At the DFT (r2SCAN) level, ZrIrSn [F-43m] shows a mean Zr Bader volume of 14.7 Å^3, a mean Ir Bader volume of 27.1 Å^3 and a mean Sn Bader volume of 22.6 Å^3.

According to DFT (r2SCAN), SrCo$_{2}$GaN [Cmcm] has a mean Sr Bader volume of 16.2 Å^3, a mean Co Bader volume of 14.2 Å^3, a mean Ga Bader volume of 16.9 Å^3 and a mean N Bader volume of 13.2 Å^3.

At the DFT (r2SCAN) level, Sc$_{3}$Cu$_{2}$Ag [P4/mmm] shows a mean Sc Bader volume of 11.8 Å^3, a mean Cu Bader volume of 22.8 Å^3 and a mean Ag Bader volume of 26.5 Å^3.

According to r2SCAN+rVV10, Ra$_{2}$CuO$_{2}$Br [R$\bar{3}$m] has a mean Ra Bader volume of 31.9 Å^3, a mean Cu Bader volume of 26.1 Å^3, a mean O Bader volume of 17.9 Å^3 and a mean Br Bader volume of 41.2 Å^3.

According to r2SCAN+U, Rb$_{4}$NaNp$_{3}$O$_{12}$ [I4/mmm] has a mean Rb Bader volume of 23.0 Å^3, a mean Na Bader volume of 8.9 Å^3, a mean Np Bader volume of 13.8 Å^3 and a mean O Bader volume of 15.2 Å^3.

At the r2SCAN+rVV10 level, Sr10Bi3Sb3 [P-62m] shows a mean Sr Bader volume of 23.5 Å^3, a mean Bi Bader volume of 57.3 Å^3 and a mean Sb Bader volume of 56.2 Å^3.

At the DFT (r2SCAN) level, Pd$_{2}$Au$_{13}$ [P$\bar{1}$] shows a mean Pd Bader volume of 15.5 Å^3 and a mean Au Bader volume of 17.4 Å^3.

At the r2SCAN+rVV10 level, AgNb4S8 [R3m] shows a mean Ag Bader volume of 19.4 Å^3, a mean Nb Bader volume of 12.8 Å^3 and a mean S Bader volume of 22.2 Å^3.

At the DFT (r2SCAN) level, Ni$_{4}$Rh$_{5}$ [I4/mmm] shows a mean Ni Bader volume of 10.6 Å^3 and a mean Rh Bader volume of 14.2 Å^3.

According to DFT (r2SCAN), Ca$_{8}$AgAu$_{2}$ [Cm] has a mean Ca Bader volume of 21.8 Å^3, a mean Ag Bader volume of 61.7 Å^3 and a mean Au Bader volume of 61.8 Å^3.

At the DFT (r2SCAN) level, Na$_{3}$MoO$_{4}$F [Pnma] shows a mean Na Bader volume of 8.5 Å^3, a mean Mo Bader volume of 11.6 Å^3, a mean O Bader volume of 20.2 Å^3 and a mean F Bader volume of 14.9 Å^3.

At the DFT (r2SCAN) level, RaSeO$_{3}$ [P2$_{1}$/m] shows a mean Ra Bader volume of 28.2 Å^3, a mean Se Bader volume of 15.4 Å^3 and a mean O Bader volume of 16.7 Å^3.

According to r2SCAN+rVV10, OsOCl4 [P21/c] has a mean Os Bader volume of 13.5 Å^3, a mean O Bader volume of 16.2 Å^3 and a mean Cl Bader volume of 27.8 Å^3.

According to DFT (r2SCAN), Ba2CaAlSi2 [Ibam] has a mean Ba Bader volume of 33.4 Å^3, a mean Ca Bader volume of 15.4 Å^3, a mean Al Bader volume of 11.7 Å^3 and a mean Si Bader volume of 42.7 Å^3.

According to r2SCAN+rVV10, Cm$_{2}$SeCl$_{4}$ [C2/c] has a mean Bader volume per curium atom of 19.0 Å^3, a mean Se Bader volume of 28.7 Å^3 and a mean Cl Bader volume of 27.3 Å^3.

At the DFT (r2SCAN) level, K3Li2F7 [P2/m] shows a mean K Bader volume of 17.9 Å^3, a mean Li Bader volume of 2.9 Å^3 and a mean F Bader volume of 14.9 Å^3.

According to DFT (r2SCAN), Ba$_{2}$AgGa$_{2}$ [C2/m] has a mean Ba Bader volume of 31.4 Å^3, a mean Ag Bader volume of 30.0 Å^3 and a mean Ga Bader volume of 33.0 Å^3.

At the DFT (r2SCAN) level, NbVC [P3m1] shows a mean Nb Bader volume of 15.0 Å^3, a mean V Bader volume of 11.4 Å^3 and a mean C Bader volume of 11.0 Å^3.

According to r2SCAN+rVV10, Mn$_{2}$Te$_{2}$Se [R$\bar{3}$m] has a mean Mn Bader volume of 12.3 Å^3, a mean Te Bader volume of 35.2 Å^3 and a mean Se Bader volume of 26.1 Å^3.

According to DFT (r2SCAN), Sc$_{3}$MgAg$_{4}$ [P4/mmm] has a mean Sc Bader volume of 12.0 Å^3, a mean Mg Bader volume of 6.7 Å^3 and a mean Ag Bader volume of 28.3 Å^3.

According to DFT (r2SCAN), TlO(OH) [Pmn2$_{1}$] has a mean Tl Bader volume of 16.0 Å^3, a mean O Bader volume of 13.9 Å^3 and a mean H Bader volume of 1.4 Å^3.

At the DFT (r2SCAN) level, Mg$_{8}$Pt$_{2}$Sn [C2/m] shows a mean Mg Bader volume of 7.5 Å^3, a mean Pt Bader volume of 53.0 Å^3 and a mean Sn Bader volume of 53.7 Å^3.

At the r2SCAN+rVV10 level, RuZr6Cl15 [Im-3m] shows a mean Zr Bader volume of 13.0 Å^3, a mean Ru Bader volume of 25.1 Å^3 and a mean Cl Bader volume of 29.3 Å^3.

According to DFT (r2SCAN), BaMg$_{2}$Zn$_{3}$ [Cmcm] has a mean Ba Bader volume of 30.3 Å^3, a mean Mg Bader volume of 8.3 Å^3 and a mean Zn Bader volume of 31.8 Å^3.